Simulation summary

| formula | space group | case | functional | remark | result | experiment |
|---|---|---|---|---|---|---|
| tetragonal Ru12Al2Ge | I4/m | - | PBEsol+DMFT | - | largest persistent d-electron local moment in the paramagnet 0.186 μ_B; largest instantaneous d-electron local moment 1.574 μ_B; mass enhancement factor 1.252 | - |
| orthorhombic Mg2AsN3 | Cmc2_1 | +1.12% shear deformation between [100] and [001] | HSE06 | - | strong optical absorption onset E_onset at 10 μm⁻¹ 5.504 eV; optical reflectivity at a wavelength of 589 nm 11.85 %; index of refraction at 589 nm 2.050; extinction coefficient at 589 nm 0.000; index of refraction at 193 nm 2.634; extinction coefficient at 193 nm 0.617 | - |
| WFeNi6 | P4/mmm | - | PET-OMat-S (machine-learned potential) | - | cell volume per atom 12 Å³ per atom | - |
| cubic TiNbZn4 | F-43m | - | HSE06 | doubtful: it includes the strain energy of another functional's geometry | E_f -0.1 eV atom⁻¹ | - |
| delafossite YCuO2 | R-3m | under biaxial strain of +2% in the (0001) plane | r²SCAN | - | average electron effective mass 0.69 m_e | - |
| rhombohedral CaInBr3 | R3m | - | PBEsol | without LO-TO splitting | top zone-centre optical mode 206 cm^-1 | - |
| cubic CrRuFeAl | F-43m | - | PBEsol | - | density ρ 8.179 g/cc; mean NN distance 2.496 Å; cell parameter a 5.765 Å; average of the 8 shortest interatomic distances from the Cr site 2.496 Å | - |
| orthorhombic Ag2CoGeSe4 | Pmn2_1 | UUDD spin arrangement | rev-vdW-DF2 | - | near-Fermi-level density of states (DOS, window half-width ≈ 0.4 eV) 0.460 states/eV per atom; maximum local spin moment 1.935 μ_B; E − E(parallel-spin start) -18.72 meV per Co atom | - |
| tetragonal Ag4Ni4Bi | I4/mmm | using the Ag4Cd4Bi cell parameters | r²SCAN | - | near-Fermi-level density of states (DOS, window half-width ≈ 0.2 eV) 0.585 states/eV per atom; spin polarization near EF -41.62 %; maximum local spin moment 0.818 μ_B | - |
| Hf2TiNiSi4 | Pmm2 | - | PBEsol | - | theoretical band gap Eg 0.0 eV | - |
| tetragonal Ti4Ru5Al | P4/mmm | - | TM | doubtful: it includes the strain energy of another functional's geometry | E_f -0.8 eV atom⁻¹ | - |
| hexagonal zinc sulfide | P6_3mc | +1.5% [1-100] uniaxial strain | r²SCAN | - | average electron effective mass 0.19 m_e | unstrained ZnS (phase not stated): electron mass 0.28 m_e (at Γ) |
| NiCo6In | P4/mmm | - | LDA | - | net magnetic moment μ 1.1 μB per atom | - |
| orthorhombic Cu3MnSe2S2 | Cmm2 | - | WC | - | theoretical band gap Eg 0.0 eV | - |
| cubic Ti3W5 | Im-3m | - | HSE06 | - | near-Fermi-level density of states (DOS, window half-width ≈ 0.2 eV) 1.047 states/eV per atom | - |
| In4BiAs2Sb | P-4m2 | - | r²SCAN | - | density ρ 5.989 g/cc; mean NN distance 2.731 Å; cell parameter a 4.514 Å; lattice parameter c 12.79 Å; average of the 4 shortest interatomic distances from the Bi site 2.872 Å | - |